First-principles data

DFT-r2SCAN run on anatase O₂Ti, Zn_Ti, in the q = -2 charge state (remark: such values missed their lab check, which had only other elements) finished: initial-state contribution to the Ti 2p XPS binding-energy shift from the pristine crystal, averaged over 4 atoms 3.0 Å from the defect centre = -0.36 eV, initial-state contribution to the Ti 2p XPS binding-energy shift from the pristine crystal, averaged over 4 atoms 3.7 Å from the defect centre = -0.34 eV